Calculated properties

* amorphous InGaZnO4 of low density (5.53 g/cm³), Ga atom (neighbours O at 1.84, 1.89, 2.03 and 2.09 Å; H at 1.62 Å; nearest metal Zn at 2.80 Å; 1.62 Å from the defect) at interstitial H (charge -1; as H on metal; nearest metals Ga at 1.6 Å, Zn at 2.0 Å, Ga at 2.6 Å, Zn at 3.1 Å and In at 3.2 Å): DFT-r2SCAN (remark: such values missed their lab check; a learned potential made the glass; usually not the lowest form at this charge) quadrupole coupling C_Q of ⁷¹Ga 21.9 MHz, field-gradient asymmetry η 0.88